* rocksalt magnesium oxide, H_i center, charge +1, C3v symmetry, atom: the defect's H, with 1 O and 3 Mg as neighbours: r2SCAN meta-GGA H···O distance to the nearest acceptor that the O–H bond points toward 2.19 Å, R(O···O) to the nearest acceptor faced by the O–H group 2.91 Å, ∠O–H···O (nearest acceptor faced by O–H) 130 degrees
* gaseous [Hf(NMe2)4]2: PBE0-D3(BJ) magnitude of the dipole moment 1.18 D, E_HOMO -5.37 eV, calculated E_LUMO − E_HOMO 4.97 eV, E_ZPVE 1720.8 kJ/mol, standard molar entropy at 298 K 980 J/(mol K), harmonic ν̃ of the most intense IR band 2956 cm-1